Simulation summary

- monoclinic YSiF₇ (P2₁): r2SCAN meta-GGA square root of the a-axis mean-square displacement of Y at 298 K 0.068 angstrom, u_rms(Y) along b at 298 K 0.074 angstrom, √⟨u_c²⟩ of Y at 298 K 0.066 angstrom, square root of the a-axis mean-square displacement of Si at 298 K 0.069 angstrom, u_rms(Si) along b at 298 K 0.072 angstrom, √⟨u_c²⟩ of Si at 298 K 0.065 angstrom
- tetragonal ThGa₂ (I4₁/amd): HSE06 + spin-orbit coupling S_undoped(300 K) 0 μV/K, S_undoped(600 K) -4 μV/K, S_undoped(900 K) 3 μV/K
- Ca5Te4Se (Immm): r2SCAN+rVV10 averaged Ca self-IFC 67 N/m, averaged Te self-IFC 79 N/m, averaged Se self-IFC 64 N/m
- cubic Cs₂MnF₆ (Fm3̄m): r2SCAN+U Cs-projected ⟨ωph⟩ 61 1/cm, Mn-projected ⟨ωph⟩ 380 1/cm, F-projected ⟨ωph⟩ 297 1/cm